Relaxed structures from a DFT study of these cases:
- an O vacancy with added F near the interface of amorphous ZrO2 on amorphous SiO2
- an O vacancy near the interface of amorphous ZrO2 on amorphous SiO2

They can include metastable forms and reference structures, such as a clean host or a free molecule. Learned potentials proposed many of the starting structures, and made any amorphous part.

A periodic cell (FO149Si35Zr40, charge -1), relaxed in r2SCAN:
225
Lattice="11 0 0 0 11 0 0 0 24.5741" pbc="T T T"
O 7.038 3.673 0.055
Zr 8.078 7.342 0.116
Si 8.002 2.359 0.189
Zr 3.308 10.766 0.242
O 1.272 3.27 0.53
O 0.779 8.704 0.464
O 7.053 1.233 0.926
Zr 4.341 7.582 0.915
O 9.322 2.771 1.058
Zr 10.621 4.626 1.146
O 1.598 0.316 1.249
O 6.267 7.985 1.215
Zr 10.811 10.341 1.272
O 8.732 5.783 1.391
O 9.043 8.717 1.385
Zr 7.269 10.07 1.487
O 3.981 0.884 1.873
O 3.431 9.266 1.893
O 9.081 0.129 2.033
Zr 2.291 2.175 2.098
O 0.594 5.963 2.22
O 4.236 3.351 2.493
O 3.446 6.667 2.485
Zr 5.7 1.939 2.727
O 5.824 10.787 2.947
O 0.254 1.687 2.973
O 7.403 3.031 2.953
O 0.247 9.212 2.986
Zr 9.276 1.935 3.134
O 9.829 4.142 3.238
Zr 7.928 5.011 3.154
Zr 1.652 7.609 3.274
O 7.524 9.131 3.304
O 1.793 3.684 3.422
Zr 9.398 8.405 3.469
O 5.967 5.485 3.609
Zr 3.689 10.453 3.555
Zr 3.968 5.029 3.707
O 2.585 1.072 3.966
Zr 0.457 5.1 4.3
O 8.358 6.686 4.329
O 8.166 0.633 4.385
O 10.921 7.2 4.464
O 2.763 8.816 4.569
O 5.424 1.712 4.691
O 2.304 6.056 4.732
Zr 6.697 10.14 4.876
Zr 1.099 2.091 4.989
O 9.936 2.321 5.244
O 4.694 10.226 5.288
O 3.879 3.874 5.401
O 9.19 9.181 5.392
O 7.614 4.405 5.469
O 6.19 8.228 5.512
O 0.273 0.204 5.629
Zr 6.597 6.248 5.631
O 4.572 6.305 5.664
O 1.278 3.848 5.949
Zr 9.197 0.396 6.125
O 10.171 5.317 6.08
Zr 9.85 7.337 6.244
Zr 4.178 8.375 6.199
Zr 4.456 2.18 6.386
Zr 9.063 3.677 6.598
Zr 2.71 5.189 6.628
O 2.418 1.56 6.701
O 7.283 10.697 6.772
O 8.054 6.755 7.132
O 0.459 8.139 7.238
Zr 0.918 10.194 7.176
O 8.404 1.865 7.289
O 2.813 9.657 7.459
O 4.875 0.558 7.65
O 3.21 7.017 7.579
O 5.917 2.88 7.69
O 9.897 10.382 7.827
O 5.116 8.749 8.015
O 3.418 3.683 8.055
O 1.196 5.571 8.146
O 0.032 3.024 8.233
Zr 6.782 0.99 8.307
O 5.776 5.753 8.286
Zr 1.866 2.269 8.56
O 8.835 4.276 8.575
O 1.012 0.395 8.8
Zr 1.708 7.46 8.85
Zr 7.75 6.007 9.015
Zr 3.981 10.371 9.064
Zr 5.085 3.995 9.351
Zr 10.832 4.657 9.393
Zr 4.909 7.377 9.453
O 3.364 1.33 9.666
O 9.681 6.481 9.652
O 6.069 10.455 9.729
O 8.428 1.07 9.782
O 3.199 8.516 9.82
O 0.451 8.949 9.824
Zr 10.151 10.803 9.806
O 6.961 7.584 9.99
O 3.755 5.808 10.072
O 5.973 2.202 10.196
O 6.897 4.607 10.34
O 1.395 3.6 10.483
O 1.093 6.334 10.635
Zr 7.976 2.887 10.707
O 9.077 9.269 10.829
Zr 10.491 7.737 11.034
O 9.817 3.756 11.079
Zr 7.042 9.397 11.091
O 10.872 0.944 11.218
O 4.014 3.672 11.2
O 3.871 10.59 11.439
O 5.136 8.33 11.487
Zr 4.202 1.688 11.554
Zr 2.597 5.102 11.591
Zr 0.249 2.646 12.053
F 8.931 6.558 12.372
Si 4.164 9.304 12.356
O 7.329 10.845 12.394
O 2.366 1.897 12.533
O 7.894 2.394 12.6
O 0.258 7.783 12.841
O 5.451 1.58 13.087
Si 7.008 1.183 13.229
O 0.982 4.373 13.206
O 3.471 5.917 13.218
O 7.262 8.188 13.247
O 2.894 8.695 13.166
O 5.162 9.752 13.601
Si 8.334 7.107 13.779
O 0.294 1.898 13.946
Si 1.825 1.429 14.01
O 1.941 10.853 14.192
Si 0.063 7.575 14.411
Si 6.104 8.699 14.353
O 9.607 4.143 14.477
O 7.685 5.865 14.527
Si 2.314 9.351 14.543
Si 0.214 4.54 14.646
Si 4.303 6.04 14.579
O 5.332 7.321 14.634
O 9.459 7.831 14.649
O 7.418 0.94 14.781
O 5.075 4.621 14.815
O 0.373 6.117 14.969
O 2.76 2.157 15.093
O 1.005 8.633 15.154
Si 8.398 4.691 15.42
O 6.994 9.411 15.509
O 3.418 9.308 15.723
Si 7.638 10.875 15.949
O 0.671 3.837 16.025
O 7.199 3.751 15.986
O 3.449 6.271 15.959
Si 5.578 3.888 16.176
O 9.194 10.912 16.43
O 4.916 2.434 16.465
Si 3.364 1.986 16.574
O 9.162 5.338 16.675
O 3.074 0.497 17.1
O 0.297 1.41 17.074
Si 3.371 9.929 17.213
O 6.845 0.302 17.284
Si 0.877 2.926 17.333
O 5.05 4.8 17.429
Si 4.183 6.184 17.409
O 2.482 2.909 17.576
O 5.292 7.34 17.645
Si 9.98 0.648 17.654
O 4.788 9.837 17.895
O 2.382 9.057 18.14
Si 8.931 5.696 18.225
O 9.134 1.815 18.436
O 7.597 6.53 18.361
Si 6.178 10.373 18.405
O 3.078 6.46 18.558
O 0.148 3.462 18.684
O 10.179 6.574 18.716
O 7.026 9.027 18.729
Si 6.437 7.516 18.779
O 10.317 10.544 18.787
O 8.711 4.342 19.064
Si 2.6 7.875 19.238
Si 9.685 3.086 19.298
O 5.957 0.241 19.724
O 1.203 7.636 19.937
Si 10.671 7.236 20.099
O 5.915 7.114 20.256
Si 9.87 10.197 20.314
O 3.659 8.373 20.371
O 9.853 8.59 20.458
O 8.393 10.75 20.652
Si 6.997 0.511 20.916
O 9.687 2.815 20.902
O 7.204 2.098 20.992
O 10.493 6.141 21.276
Si 4.732 7.553 21.283
O 10.917 10.919 21.311
Si 8.361 2.836 21.848
O 3.949 6.273 21.877
O 7.833 4.316 22.204
O 6.301 10.994 22.263
O 5.415 8.509 22.413
Si 0.441 0.333 22.783
O 1.016 1.864 22.766
O 5.219 4.216 22.834
Si 10.713 6.547 22.841
O 1.077 7.483 22.756
O 2.616 4.095 22.92
Si 3.888 5.128 23.048
O 1.721 10.266 23.086
O 8.527 2.019 23.245
Si 6.136 9.723 23.222
Si 6.699 4.62 23.341
O 9.475 7.435 23.32
Si 2.01 2.788 23.686
O 6.771 6.16 23.727
Si 1.613 8.668 23.685
O 10.842 5.295 23.845
O 7.524 9.336 23.95
O 10.419 0.035 23.965
O 3.196 8.609 24.029
O 3.158 1.778 24.226
O 3.926 5.9 24.458
O 5.279 10.215 24.521

A periodic cell (FO149Si35Zr40, net moment 1 μB), relaxed in r2SCAN:
225
Lattice="11 0 0 0 11 0 0 0 24.5741" pbc="T T T"
O 7.059 3.665 0.141
Zr 8.091 7.353 0.135
Si 8.039 2.347 0.224
Zr 3.28 10.738 0.254
O 0.774 8.636 0.477
O 1.253 3.276 0.557
O 7.074 1.208 0.931
Zr 4.366 7.586 0.932
O 9.359 2.783 1.095
Zr 10.654 4.654 1.17
O 1.574 0.256 1.305
O 8.767 5.741 1.348
O 6.291 7.988 1.307
Zr 10.789 10.256 1.286
O 9.06 8.669 1.481
Zr 7.309 10.053 1.552
O 3.969 0.838 1.888
O 3.364 9.217 1.947
O 9.109 0.141 2.044
Zr 2.257 2.136 2.108
O 0.603 5.957 2.368
O 4.192 3.303 2.457
O 3.445 6.67 2.498
Zr 5.697 1.914 2.686
O 5.849 10.773 2.945
O 0.29 1.657 3.047
O 7.428 2.948 2.966
Zr 7.846 4.943 3.029
O 0.252 9.113 3.024
Zr 9.329 1.917 3.173
O 9.829 4.168 3.247
Zr 1.708 7.656 3.3
O 1.762 3.663 3.439
O 7.63 9.206 3.421
O 5.906 5.415 3.518
Zr 9.414 8.292 3.61
Zr 3.711 10.454 3.559
Zr 3.881 4.964 3.653
O 2.626 1.08 4.001
O 8.275 6.614 4.138
Zr 0.344 5.073 4.434
O 8.277 0.607 4.455
O 10.95 7.138 4.636
O 2.754 8.8 4.588
O 5.478 1.687 4.662
O 2.22 6.021 4.674
Zr 6.704 10.194 4.928
Zr 1.173 2.076 5.066
O 10.014 2.422 5.274
O 4.701 10.243 5.276
O 3.911 3.878 5.382
O 7.565 4.39 5.378
Zr 6.589 6.27 5.509
O 6.186 8.247 5.466
O 9.316 8.999 5.548
O 0.326 0.216 5.66
O 4.55 6.3 5.667
O 1.285 3.948 5.901
Zr 9.28 0.384 6.196
O 10.137 5.312 6.177
Zr 4.198 8.403 6.244
Zr 4.518 2.176 6.367
Zr 8.927 3.679 6.607
Zr 9.901 7.294 6.648
O 2.467 1.641 6.699
Zr 2.829 5.211 6.682
O 7.378 10.646 6.806
O 7.922 6.669 7.084
Zr 1.03 10.142 7.175
O 8.448 1.84 7.298
O 0.657 8.128 7.315
O 2.958 9.813 7.307
O 4.962 0.582 7.612
O 6.01 2.878 7.641
O 3.229 7.054 7.617
O 10.003 10.362 7.861
O 3.469 3.709 8.011
O 5.146 8.786 8.011
O 1.312 5.499 8.134
O 0.068 2.978 8.159
Zr 6.84 0.951 8.355
O 5.7 5.741 8.438
Zr 1.891 2.263 8.634
O 8.804 4.256 8.593
O 1.193 0.324 8.817
O 9.855 6.682 8.88
Zr 3.998 10.44 9.042
Zr 7.748 6.063 9.106
Zr 1.717 7.352 9.06
Zr 5.178 3.889 9.309
Zr 10.812 4.63 9.269
Zr 4.851 7.414 9.431
O 3.507 1.442 9.631
O 3.147 8.676 9.724
O 8.505 1.05 9.777
O 6.071 10.477 9.761
Zr 10.219 10.716 9.849
O 6.888 7.684 9.883
O 0.419 8.854 9.934
O 3.365 6.12 10.141
O 6.057 2.164 10.16
O 6.901 4.555 10.308
O 1.422 3.537 10.418
Zr 8.048 2.887 10.676
O 0.805 6.176 10.67
O 8.994 9.257 10.745
O 9.886 3.727 10.986
Zr 10.25 7.602 10.973
O 4.055 3.758 11.109
F 8.702 6.263 11.126
O 10.98 0.913 11.177
Zr 7.005 9.399 11.169
O 5.077 8.337 11.435
O 3.854 10.654 11.405
Zr 4.225 1.743 11.573
Zr 2.524 5.067 11.608
Zr 0.253 2.623 12.04
Si 4.117 9.333 12.293
O 7.38 10.889 12.409
O 2.405 1.956 12.528
O 8.002 2.418 12.573
O 10.741 7.724 12.849
O 5.526 1.669 13.038
O 2.847 8.693 13.075
Si 7.079 1.246 13.221
O 0.972 4.335 13.194
O 3.38 5.881 13.227
O 7.332 8.243 13.361
O 5.137 9.787 13.505
O 0.311 1.836 13.908
Si 1.855 1.433 13.996
O 2.037 10.863 14.148
O 7.943 5.794 14.335
Si 10.892 7.584 14.44
Si 6.05 8.76 14.351
O 9.662 3.949 14.537
O 5.206 7.386 14.527
Si 2.312 9.333 14.482
Si 0.214 4.511 14.646
Si 4.248 6.058 14.561
Si 8.016 7.374 14.637
O 7.432 1.079 14.793
O 5.082 4.673 14.789
O 0.264 6.104 14.899
O 0.985 8.611 14.999
O 2.748 2.198 15.083
O 9.443 7.974 15.064
Si 8.445 4.626 15.363
O 6.787 9.637 15.52
O 3.388 9.262 15.693
O 7.189 3.762 15.927
Si 7.56 0.02 15.982
O 0.746 3.882 16.036
O 3.429 6.272 15.964
Si 5.576 3.914 16.141
O 4.9 2.465 16.434
O 9.118 10.97 16.466
Si 3.356 1.992 16.562
O 9.142 5.313 16.651
O 3.055 0.482 17.02
O 0.254 1.449 17.07
Si 3.363 9.918 17.175
O 6.796 0.439 17.342
Si 0.876 2.947 17.342
O 5.072 4.823 17.408
Si 4.189 6.196 17.401
O 2.478 2.877 17.603
O 5.283 7.373 17.621
Si 9.945 0.687 17.671
O 4.772 9.881 17.884
O 2.396 9.047 18.131
Si 8.918 5.708 18.194
O 7.604 6.579 18.318
Si 6.153 10.427 18.411
O 9.114 1.846 18.477
O 3.101 6.457 18.572
O 0.136 3.494 18.686
O 10.176 6.569 18.699
Si 6.442 7.564 18.738
O 7.024 9.079 18.674
O 10.303 10.579 18.801
O 8.691 4.377 19.071
Si 2.607 7.871 19.239
Si 9.673 3.127 19.311
O 5.932 0.217 19.784
O 1.202 7.624 19.926
Si 10.667 7.232 20.08
O 5.933 7.168 20.23
Si 9.859 10.198 20.317
O 3.645 8.361 20.401
O 9.854 8.589 20.446
O 8.384 10.741 20.686
O 9.674 2.863 20.921
Si 6.988 0.501 20.957
O 7.198 2.089 21.046
O 10.485 6.145 21.276
Si 4.753 7.552 21.279
O 10.903 10.903 21.342
Si 8.357 2.848 21.876
O 4.009 6.248 21.889
O 7.818 4.317 22.272
O 6.311 10.989 22.323
O 5.434 8.488 22.439
O 1.08 7.484 22.741
Si 0.422 0.317 22.809
O 0.993 1.853 22.807
Si 10.712 6.556 22.833
O 5.216 4.189 22.933
O 2.619 4.087 22.957
Si 3.894 5.126 23.077
O 1.711 10.256 23.128
O 8.559 2.035 23.278
O 9.472 7.437 23.33
Si 6.133 9.708 23.261
Si 6.697 4.608 23.42
Si 1.991 2.785 23.71
Si 1.612 8.645 23.695
O 6.753 6.147 23.827
O 10.864 5.334 23.888
O 7.522 9.331 24.012
O 10.414 10.995 24.003
O 3.191 8.602 24.056
O 3.113 1.761 24.289
O 3.906 5.918 24.48
O 5.247 10.161 24.561

A periodic cell (FO149Si35Zr40, charge +1), relaxed in r2SCAN:
225
Lattice="11 0 0 0 11 0 0 0 24.5741" pbc="T T T"
O 7.052 3.724 0.113
Zr 8.067 7.381 0.102
Si 8.008 2.4 0.218
Zr 3.297 10.79 0.242
O 0.776 8.721 0.505
O 1.244 3.298 0.561
Zr 4.353 7.607 0.915
O 7.045 1.28 0.958
O 9.326 2.829 1.1
Zr 10.648 4.665 1.173
O 6.271 8.008 1.248
O 1.609 0.313 1.286
Zr 10.797 10.375 1.301
O 9.052 8.756 1.392
O 8.749 5.879 1.482
Zr 7.265 10.101 1.492
O 3.985 0.888 1.898
O 9.054 0.166 2.032
O 3.349 9.246 1.965
Zr 2.261 2.164 2.104
O 0.655 5.948 2.325
O 4.196 3.371 2.526
O 3.472 6.697 2.512
Zr 5.691 1.966 2.737
O 0.236 1.593 3
O 7.406 3.043 3.015
O 0.228 9.172 2.99
O 5.839 10.796 2.967
Zr 9.282 1.933 3.149
Zr 7.894 5.025 3.166
Zr 1.705 7.717 3.247
O 9.837 4.182 3.258
O 7.543 9.131 3.315
Zr 9.364 8.305 3.414
O 1.671 3.609 3.456
Zr 3.73 10.477 3.558
Zr 3.951 5.053 3.715
O 5.962 5.481 3.68
O 2.596 1.07 3.994
O 8.354 6.663 4.348
O 8.193 0.625 4.414
Zr 0.384 5.078 4.387
O 10.948 7.188 4.482
O 2.735 8.807 4.595
O 5.398 1.706 4.69
O 2.213 6.036 4.674
Zr 6.716 10.11 4.895
Zr 1.142 2.048 5.04
O 9.999 2.371 5.25
O 9.238 9.132 5.338
O 4.711 10.198 5.291
O 3.859 3.867 5.406
O 7.632 4.416 5.53
O 6.185 8.181 5.529
O 0.287 0.195 5.657
Zr 6.556 6.207 5.722
O 4.498 6.285 5.664
O 1.244 3.919 5.905
Zr 9.216 0.396 6.14
O 10.181 5.37 6.102
Zr 4.176 8.38 6.237
Zr 9.84 7.385 6.289
Zr 4.458 2.167 6.405
Zr 9.088 3.67 6.649
O 2.404 1.597 6.721
Zr 2.769 5.167 6.678
O 7.317 10.672 6.776
O 8.074 6.799 7.146
Zr 0.922 10.165 7.207
O 8.409 1.864 7.277
O 0.471 8.11 7.263
O 2.828 9.668 7.467
O 4.889 0.54 7.647
O 3.217 7.008 7.588
O 5.915 2.871 7.686
O 9.894 10.341 7.827
O 3.412 3.686 8.044
O 5.13 8.735 8.024
O 1.232 5.551 8.134
O 0.048 3.043 8.183
O 5.815 5.754 8.214
Zr 6.785 0.982 8.324
Zr 1.854 2.251 8.646
O 8.841 4.268 8.599
O 0.995 0.398 8.799
Zr 1.718 7.432 8.888
Zr 7.772 6.02 9.03
Zr 4.013 10.357 9.094
Zr 5.11 3.984 9.366
Zr 10.85 4.647 9.403
Zr 4.923 7.36 9.472
O 9.726 6.489 9.6
O 3.391 1.317 9.667
O 6.089 10.448 9.737
O 8.444 1.084 9.77
O 3.214 8.5 9.816
O 0.467 8.937 9.826
Zr 10.136 10.796 9.821
O 6.972 7.572 10.001
O 3.783 5.786 10.065
O 5.997 2.202 10.182
O 6.888 4.622 10.33
O 1.4 3.564 10.464
O 1.106 6.301 10.636
Zr 7.987 2.895 10.717
O 9.081 9.257 10.834
Zr 10.497 7.732 11.045
O 9.831 3.763 11.075
Zr 7.046 9.387 11.136
O 10.886 0.953 11.193
O 4.023 3.654 11.19
O 3.879 10.575 11.435
O 5.138 8.319 11.478
Zr 4.199 1.673 11.589
Zr 2.615 5.079 11.624
Zr 0.24 2.637 12.091
F 8.934 6.569 12.348
Si 4.174 9.291 12.365
O 7.368 10.869 12.373
O 2.367 1.905 12.539
O 7.922 2.405 12.602
O 0.285 7.767 12.83
O 5.48 1.583 13.075
Si 7.04 1.189 13.238
O 1 4.361 13.209
O 3.491 5.905 13.215
O 7.276 8.195 13.245
O 2.917 8.677 13.181
O 5.196 9.754 13.579
Si 8.347 7.105 13.773
Si 1.842 1.424 14.028
O 0.299 1.863 13.951
O 2.002 10.851 14.175
Si 0.086 7.579 14.409
Si 6.118 8.7 14.365
O 9.626 4.159 14.475
O 7.697 5.863 14.514
Si 4.319 6.037 14.59
O 5.341 7.323 14.621
O 9.481 7.827 14.629
Si 2.344 9.348 14.558
Si 0.232 4.548 14.662
O 7.44 0.932 14.781
O 5.087 4.619 14.816
O 0.412 6.124 14.967
O 2.766 2.175 15.097
O 1.014 8.652 15.144
Si 8.41 4.696 15.423
O 7.004 9.412 15.515
O 3.442 9.3 15.74
O 0.677 3.83 16.031
O 7.211 3.753 15.982
O 3.462 6.278 15.962
Si 7.64 10.878 15.968
Si 5.59 3.893 16.186
O 4.92 2.442 16.471
O 9.188 10.914 16.463
Si 3.369 1.993 16.585
O 9.167 5.353 16.678
O 3.071 0.497 17.082
O 0.291 1.414 17.096
Si 3.372 9.933 17.231
O 6.818 0.315 17.279
Si 0.877 2.928 17.352
O 5.066 4.813 17.432
Si 4.194 6.195 17.419
O 2.483 2.909 17.589
Si 9.976 0.654 17.684
O 5.297 7.357 17.655
O 4.771 9.852 17.947
O 2.373 9.059 18.145
Si 8.93 5.707 18.231
O 7.604 6.552 18.369
Si 6.173 10.392 18.42
O 9.128 1.819 18.468
O 3.086 6.469 18.566
O 0.144 3.473 18.696
O 10.183 6.573 18.733
O 7.031 9.052 18.735
Si 6.444 7.539 18.786
O 10.308 10.553 18.824
O 8.704 4.353 19.07
Si 2.599 7.88 19.246
Si 9.681 3.1 19.312
O 5.97 0.266 19.74
O 1.208 7.635 19.959
Si 10.674 7.241 20.11
O 5.926 7.147 20.273
Si 9.859 10.198 20.343
O 3.651 8.381 20.389
O 9.856 8.591 20.487
O 8.387 10.75 20.713
Si 6.992 0.524 20.944
O 9.682 2.843 20.924
O 7.199 2.11 21.041
O 10.501 6.152 21.304
Si 4.733 7.568 21.288
O 10.906 10.921 21.351
Si 8.361 2.859 21.871
O 3.962 6.284 21.899
O 7.825 4.336 22.241
O 6.27 0.012 22.29
O 5.399 8.511 22.453
Si 0.429 0.358 22.806
O 1.005 1.89 22.797
O 1.08 7.506 22.792
O 5.209 4.224 22.896
Si 10.707 6.588 22.852
O 2.602 4.128 22.963
Si 3.885 5.152 23.072
O 1.716 10.298 23.133
Si 6.114 9.739 23.238
O 8.539 2.059 23.285
O 9.47 7.481 23.327
Si 6.694 4.637 23.373
Si 1.99 2.82 23.708
Si 1.603 8.695 23.718
O 6.765 6.179 23.766
O 10.811 5.362 23.912
O 10.423 0.066 24.01
O 7.509 9.365 23.976
O 3.188 8.65 24.069
O 3.127 1.811 24.291
O 3.918 5.934 24.484
O 5.268 10.215 24.566

A periodic cell (FO149Si35Zr40, charge +1), relaxed in r2SCAN:
225
Lattice="11 0 0 0 11 0 0 0 24.5741" pbc="T T T"
O 7.05 3.687 0.123
Zr 8.053 7.372 0.069
Si 8.015 2.362 0.201
Zr 3.26 10.758 0.251
O 0.749 8.655 0.461
O 1.219 3.284 0.565
O 7.052 1.235 0.937
Zr 4.337 7.585 0.919
O 9.335 2.8 1.077
Zr 10.632 4.678 1.143
O 1.555 0.278 1.308
O 8.742 5.791 1.348
O 6.258 8.005 1.26
Zr 10.771 10.287 1.25
O 9.031 8.699 1.42
Zr 7.272 10.081 1.508
O 3.946 0.856 1.897
O 9.087 0.151 2.032
O 3.33 9.222 1.96
Zr 2.237 2.152 2.111
O 0.594 5.972 2.35
O 4.178 3.326 2.48
O 3.436 6.676 2.508
Zr 5.68 1.936 2.693
O 5.827 10.793 2.945
O 7.407 2.984 2.973
Zr 7.843 4.973 3.016
O 0.226 9.131 2.985
O 0.275 1.677 3.054
Zr 9.308 1.929 3.148
O 9.809 4.188 3.233
Zr 1.704 7.694 3.269
O 7.586 9.2 3.367
O 1.753 3.678 3.461
Zr 9.373 8.307 3.487
O 5.901 5.439 3.555
Zr 3.694 10.47 3.561
Zr 3.859 4.985 3.677
O 2.612 1.097 4.022
O 8.28 6.633 4.159
O 8.248 0.627 4.437
Zr 0.343 5.086 4.402
O 10.922 7.181 4.58
O 2.72 8.818 4.596
O 5.447 1.707 4.671
O 2.189 6.048 4.681
Zr 6.697 10.187 4.905
Zr 1.158 2.085 5.081
O 10.007 2.416 5.265
O 4.691 10.241 5.277
O 3.874 3.899 5.421
O 7.551 4.409 5.43
O 9.284 9.071 5.442
Zr 6.553 6.269 5.5
O 6.176 8.246 5.471
O 0.32 0.224 5.697
O 4.513 6.316 5.673
O 1.249 3.963 5.921
O 10.141 5.353 6.128
Zr 9.258 0.406 6.175
Zr 4.173 8.411 6.244
Zr 4.485 2.181 6.369
Zr 9.88 7.37 6.439
Zr 8.963 3.698 6.59
O 2.438 1.66 6.743
Zr 2.774 5.219 6.706
O 7.356 10.665 6.79
O 7.977 6.714 7.061
Zr 0.984 10.146 7.221
O 8.422 1.867 7.276
O 0.511 8.122 7.386
O 2.912 9.798 7.352
O 4.935 0.583 7.614
O 3.157 7.074 7.603
O 5.955 2.881 7.672
O 9.957 10.404 7.887
O 5.128 8.76 8.013
O 3.415 3.739 8.067
O 0.058 2.979 8.229
O 1.238 5.543 8.204
Zr 6.827 0.971 8.333
O 5.656 5.745 8.391
O 8.814 4.268 8.563
Zr 1.88 2.27 8.684
O 1.153 0.327 8.863
Zr 7.669 6.016 8.993
Zr 1.742 7.373 9.106
Zr 4.01 10.452 9.06
Zr 5.139 3.9 9.332
O 9.694 6.57 9.327
Zr 10.806 4.619 9.358
Zr 4.864 7.427 9.466
O 3.484 1.428 9.681
O 6.081 10.47 9.707
O 8.482 1.085 9.777
O 3.176 8.685 9.768
O 6.933 7.638 9.888
Zr 10.208 10.799 9.87
O 0.424 8.867 9.995
O 3.395 6.112 10.131
O 6.038 2.185 10.201
O 6.905 4.584 10.304
O 1.385 3.597 10.489
Zr 8.02 2.889 10.723
O 0.872 6.279 10.798
O 9.039 9.306 10.806
Zr 10.242 7.609 10.954
O 4.055 3.773 11.139
O 9.819 3.848 11.082
Zr 7.024 9.413 11.127
O 10.904 1.063 11.184
O 5.122 8.346 11.456
O 3.955 10.665 11.482
Zr 4.232 1.755 11.627
Zr 2.577 5.112 11.679
F 8.424 6.592 11.89
Zr 0.22 2.729 12.134
O 7.286 10.918 12.348
Si 4.184 9.329 12.362
O 2.394 2.02 12.535
O 7.989 2.411 12.616
O 10.238 7.351 13.036
O 2.842 8.709 13.045
O 5.509 1.692 13.117
O 3.535 5.969 13.211
O 7.41 8.293 13.227
Si 7.056 1.232 13.254
O 1.066 4.425 13.29
Si 8.543 7.132 13.584
O 5.185 9.681 13.621
Si 1.883 1.485 14.012
O 0.333 1.881 13.958
O 2.099 10.913 14.1
O 7.881 5.781 14.194
Si 6.23 8.682 14.35
Si 2.234 9.365 14.414
O 9.751 4.111 14.514
Si 4.394 6.053 14.571
O 5.486 7.281 14.624
Si 10.764 7.56 14.63
O 0.769 8.781 14.741
O 7.475 0.949 14.783
Si 0.31 4.598 14.752
O 5.095 4.597 14.764
O 9.219 7.768 15.039
O 2.795 2.229 15.093
O 0.445 6.194 15.079
Si 8.448 4.723 15.298
O 7.024 9.455 15.522
O 3.205 9.164 15.676
O 7.245 3.778 15.861
O 3.535 6.289 15.944
Si 7.713 10.886 15.959
O 0.78 3.891 16.119
Si 5.632 3.872 16.118
O 4.984 2.408 16.423
O 9.283 10.933 16.392
Si 3.43 1.969 16.558
O 9.112 5.407 16.598
O 3.1 0.452 16.97
O 0.365 1.421 17.083
Si 3.386 9.882 17.119
O 6.978 0.308 17.329
Si 0.968 2.917 17.396
O 5.109 4.776 17.382
Si 4.229 6.154 17.411
Si 10.037 0.659 17.643
O 2.575 2.853 17.619
O 4.887 9.833 17.61
O 5.315 7.308 17.723
Si 8.962 5.707 18.166
O 2.48 9.061 18.166
Si 6.188 10.352 18.345
O 9.192 1.817 18.43
O 7.648 6.535 18.436
O 3.091 6.423 18.538
O 10.236 6.562 18.655
O 0.235 3.425 18.756
Si 6.467 7.493 18.84
O 7.003 9.017 18.77
O 10.344 10.543 18.779
O 8.784 4.34 18.993
Si 2.644 7.843 19.231
Si 9.732 3.085 19.296
O 5.893 0.198 19.678
O 1.232 7.634 19.918
Si 10.695 7.23 20.047
O 5.966 7.087 20.332
Si 9.85 10.183 20.284
O 3.697 8.323 20.383
O 9.863 8.574 20.421
O 8.364 10.729 20.612
Si 6.949 0.469 20.864
O 9.646 2.825 20.906
O 7.162 2.055 20.993
O 10.501 6.144 21.247
Si 4.752 7.513 21.315
O 10.871 10.903 21.326
Si 8.313 2.813 21.834
O 3.956 6.238 21.913
O 7.771 4.285 22.222
O 6.263 10.944 22.224
O 5.392 8.457 22.494
O 1.069 7.497 22.731
Si 0.398 0.328 22.783
O 0.968 1.863 22.799
Si 10.703 6.568 22.8
O 5.181 4.176 22.936
O 2.579 4.094 22.97
Si 3.863 5.114 23.091
O 1.691 10.274 23.12
Si 6.097 9.721 23.233
O 8.505 2.022 23.255
O 9.454 7.445 23.29
Si 6.673 4.598 23.382
Si 1.955 2.791 23.713
Si 1.592 8.663 23.682
O 6.746 6.143 23.774
O 10.841 5.354 23.872
O 10.389 0.017 23.98
O 7.494 9.361 23.983
O 3.168 8.623 24.064
O 3.082 1.778 24.304
O 3.891 5.907 24.498
O 5.234 10.222 24.536
